{"compound": "bare tungsten(110)", "system": "reaction [C8H18O3P]H* + Hf(NMe2)4 → [C8H18O3P]Hf(NMe2)3* + HNMe2 (Hf(NMe2)4 = tetrakis(dimethylamido)hafnium) at a full inhibitor layer of octylphosphonic acid (bound by OctPO3H2 → PC8H18O3* + ½ H2; 5.4 per nm²), 1.48 nm² periodic slab, gas held at 10 Pa", "method": "transition-state theory on optB88-vdW//r²SCAN+rVV10", "remark": "not checked against measurements; from a constrained structure, not a true saddle; with estimated vibrations", "Arrhenius activation energy of the reaction from the adsorbed state (250 °C) [eV]": 9.03, "log10 of the rate constant of the reaction from the adsorbed state in s⁻¹ (250 °C)": -78.4, "log10 of the reaction probability per collision (250 °C)": -90.6}
{"compound": "bare copper(110)", "system": "reaction MoCl5 → MoCl4* + Cl* at a full inhibitor layer of (dimethylamino)trimethylsilane (bound by SiMe3(NMe2) → SiC5H14N* + ½ H2; 1.9 per nm²), 1.08 nm² periodic slab, gas held at 10 Pa", "method": "transition-state theory on rev-vdW-DF2//r²SCAN+rVV10", "remark": "not checked against measurements; an unconfirmed saddle; the inhibitors move aside, over an unknown barrier; with estimated vibrations", "Arrhenius activation energy of the reaction from the adsorbed state (400 °C) [eV]": 0.38, "log10 of the rate constant of the reaction from the adsorbed state in s⁻¹ (400 °C)": 10.4, "log10 of the reverse rate constant in s⁻¹ (400 °C)": 8.1, "log10 of the forward rate per site in s⁻¹, ignoring the reverse reaction (400 °C)": 4.1}